DFT results

Ta3Nb2Au (P4/mmm, tetragonal)
functional: r2SCAN meta-GGA
mean atomic volume: 18 Å³ per atom

Ba2AlRuO6 (R-3m)
functional: r2SCAN meta-GGA
net spin moment: 0.0 Bohr magnetons per atom

EuBiW2O9 (Pnma, orthorhombic)
functional: r2SCAN meta-GGA
distance to the convex hull: 0.0 meV atom⁻¹
E_coh: 5.91 eV per atom
mass per unit volume: 7.91 g/cc
DFT+SOC formation energy: -2.334 eV per atom

Co2NiPt3 (Cmmm, orthorhombic)
functional: r2SCAN meta-GGA
net spin moment: 1.0 Bohr magnetons per atom